{"compound": "TiNbAs", "space_group": "P4/nmm", "method": "PET-OMat-S (machine-learned potential)", "elastic constant C44 [GPa]": 53.11, "Poisson's ratio (Hill average)": 0.297, "longitudinal speed of sound in a polycrystal [km/s]": 5.731, "transverse speed of sound in a polycrystal [km/s]": 3.077, "elastic Debye temperature [K]": 399.9}
{"compound": "YNiAlGa", "space_group": "Cmc21", "method": "WC", "remark": "doubtful: it includes the strain energy of another functional's geometry", "formation energy [eV per atom]": -0.68}
{"compound": "Pb3STeSe", "space_group": "C2/m", "system": "(100) biaxial strain, ε∥ = +2.4%, ε⊥ = 0", "method": "HSE06", "computed smallest direct gap [eV]": 0.989, "energy relative to the unstrained cell [meV/atom]": 10.05, "mean in-plane stress, positive in tension [GPa]": 1.948}
{"compound": "GaAs5", "space_group": "Cc", "system": "at a pressure of 2 GPa", "method": "rev-vdW-DF2", "longest distance from Ga to its first shell of neighbours [Å]": 2.643, "change in volume [%]": -11.38}
{"compound": "Mo3WO12", "space_group": "Cm", "system": "ε_biax = +3% in the (001) plane", "method": "r2SCAN+rVV10", "volume [Å³ per atom]": 12.5}
{"compound": "Rb2SnCl4", "space_group": "C2/m", "method": "HSE06", "remark": "doubtful: it relaxed to a cell whose proportions differ from the given one's by over 8%", "computed smallest direct gap [eV]": 3.771}
{"compound": "In2Li2SrP2", "space_group": "R-3m", "method": "rSCAN", "remark": "doubtful: it includes the strain energy of another functional's geometry", "formation energy [eV per atom]": -0.60}
{"compound": "VCrPt2", "space_group": "P4/mmm", "method": "HLE17", "remark": "doubtful: the run may have ended in a false, metastable or unconverged electronic or spin state", "density of states within about 0.4 eV of the Fermi level [states/eV per atom]": 1.018, "spin polarisation near the Fermi level [%]": 26.30, "largest spin moment on one atom [μB]": 4.051}
{"compound": "Nb4Cu3", "space_group": "P6/mmm", "method": "HSE06", "density of states within about 0.2 eV of the Fermi level [states/eV per atom]": 0.667, "shear modulus (Hill average) [GPa]": 61.79, "Young's modulus (Hill average) [GPa]": 165.8, "elastic constant C11 [GPa]": 252.1, "elastic constant C12 [GPa]": 172.8, "elastic constant C13 [GPa]": 93.42}
{"compound": "FeRh2Al4", "space_group": "I4/mmm", "method": "r2SCAN", "density of states within about 0.2 eV of the Fermi level [states/eV per atom]": 0.361, "shear modulus (Hill average) [GPa]": 101.0, "Young's modulus (Hill average) [GPa]": 253.8, "elastic constant C11 [GPa]": 292.7, "elastic constant C12 [GPa]": 110.4, "elastic constant C13 [GPa]": 117.3}
{"compound": "BiSeBr", "space_group": "P21/m", "method": "r2SCAN+D4", "median energy of the optical transitions [eV]": 4.314}
{"compound": "Pd3Ge", "space_group": "Pmmn", "method": "WC", "computed band gap [eV]": 0.00}